Compound	Case	Theory	Remark	Energy of removal at the most favourable site found, using surface ligands where any are needed [eV]
Ge(111) with 1 ML on-top H (one per top Ge) and 7.2 O/nm² adsorbed	removal of one surface atom as GeO(g), surface area of 1.25 nm² per cell	HSE06//r2SCAN+rVV10	not checked against measurements; an upper bound	3.97